First-principles data

| compound | symmetry | system | functional | result |
|---|---|---|---|---|
| Pd7ZnP2 (palladium zinc phosphide) | I4/mmm | - | r²SCAN | zinc electric field gradient (V_zz) -0.15 ×10²¹ V/m²; (V_xx − V_yy)/V_zz at the Zn site 0.00; absolute value of eQV_zz/h at the zinc nucleus 0.432 MHz; position of the highest-frequency peak in the zinc NQR spectrum 0.130 MHz; phosphorus electric field gradient (V_zz) -0.41 ×10²¹ V/m²; (V_xx − V_yy)/V_zz at the P site 0.00 |
| SmIr2B2 (samarium iridium boride) | Fddd | 193Ir Mössbauer spectrum | r²SCAN | Ir isomer shift relative to Ir metal 0.99 mm/s |
| La7Pt2Ge2 | Imm2 | - | r²SCAN | 5d-projected electron count per La site in the occupied bands 2.1; centroid of the occupied La 5d PDOS (E_F = 0) -1.77 eV; 4f-projected electron count per La site in the occupied bands 0.2; centroid of the occupied La 4f PDOS (E_F = 0) -1.62 eV; 5d-projected electron count per Pt site in the occupied bands 8.9; centroid of the occupied Pt 5d PDOS (E_F = 0) -3.57 eV |
| CaIr2As2 (calcium iridium arsenide) | P4/nmm | - | r²SCAN | d_NN(Ir–As) 2.42 angstrom; d_NN(Ca–As) 3.23 angstrom |